DFT results

Compound & Symmetry & Case & Functional & Remark & Result \\
\hline
Au$_8$Ag & No. 139 & (110) surface, 6.1 Å film & MS0 & doubtful & density of states N(E) averaged over approximately E$_F$ ± 0.2 eV 0.327 states/eV per atom \\
ordered Cd$_{0.75}$Zn$_{0.25}$Se$_{0.75}$Te$_{0.25}$ & No. 8 & - & PBEsol & - & min. optical phonon freq. at Γ (imag. as negative) 28.63 1/cm \\
ZrTiNbN$_3$ & No. 107 & (110) surface, 6.6 Å film & PBEsol & - & density of states N(E) averaged over approximately E$_F$ ± 0.2 eV 0.449 states/eV per atom \\
CuGaSn$_3$O$_8$ & No. 8 & neutral tin vacancy (VSn) (site 1 of 2), 26-atom cell, from the pure elements & r²SCAN & - & defect formation enthalpy ΔH$_f$ 5.49 eV \\
La$_8$Bi$_3$Te$_4$Se & No. 166 & sulfur substitutional on tellurium (STe) (site 2 of 2), 1 in 8 & r2SCAN+SOC & - & density of states N(E) averaged over approximately E$_F$ ± 0.4 eV 0.532 states/eV per atom \\
chalcopyrite-type CuPN$_2$ & - & arsenic substitutional on nitrogen (AsN), 1 in 20 & DD-r2SCANH & - & theoretical width of the largest electronic gap close to E$_F$ 2.786 eV; theoretical electronic gap between occupied and empty levels 2.786 eV \\
Sc$_2$CrH$_6$ & No. 225 & - & LDA & - & m$_e$* 0.58 m₀ \\
Cs3Rb2I5 & - & (100) film, about 8 Å thick ({211} on the underlying cubic axes) & sX-LDA & - & theoretical smallest valence-to-conduction band gap at the same k-point 3.177 eV \\
CaB$_2$H$_8$ & No. 84 & barium substitutional on calcium (BaCa), 1 in 4 & AM05 & - & substitution energy -0.34 eV \\
TiPt$_4$S$_{10}$ & No. 164 & neutral platinum vacancy (VPt) (site 1 of 2), 45-atom cell, from the pure elements & r2SCAN+D3(BJ)-ATM & - & defect formation enthalpy ΔH$_f$ 5.33 eV \\
Sc4Co5RhSn4 & Pm & - & r²SCAN & - & ΔE$_f$ -0.46 eV/atom \\
ZnIn$_5$Ga$_4$ & No. 12 & - & PET-OMat-S (machine-learned potential) & doubtful: it relaxed to a cell whose proportions differ from the given one's by over 8% & ΔE$_f$ 0.03 eV/atom \\
Ti$_6$Ga$_2$N & No. 123 & neutral nitrogen vacancy (VN), 36-atom cell, from the pure elements & r²SCAN & - & defect formation enthalpy ΔH$_f$ 4.05 eV \\
Au9Ag2Sn & P4/mmm & neutral Ag vacancy, 24-atom cell, from the pure elements & r²SCAN & - & defect formation enthalpy ΔH$_f$ 0.67 eV \\
Pt$_6$NiZn$_2$ & No. 69 & (010) surface, 11.2 Å film & PBEsol & - & theoretical E$_g$ 0.00 eV \\
Au9Ga2Bi & P6/mmm & Si substituting for Ga, 1 in 6 & r2SCAN+D3(BJ)-ATM & - & substitution energy 0.78 eV \\